DFT results

Cs3RbC4O4 (space group Amm2, orthorhombic) | MS-B86bl (remark: doubtful: the cell and its end members may not have kept one structure) | energy of mixing from CsCO and RbCO in the I4/mmm structure: 4.286 meV/atom
CsRb3C4O4 (space group Amm2, orthorhombic) | DFT (PBEsol) (remark: doubtful: the cell and its end members may not have kept one structure) | energy of mixing from CsCO and RbCO in the I4/mmm structure: 6.369 meV/atom
CsRbC2O2 (space group Cmcm, orthorhombic) | vdW-DF-C09 (remark: doubtful: it includes the strain energy of another functional's geometry) | energy of mixing from CsCO and RbCO in the I4/mmm structure: 6.851 meV/atom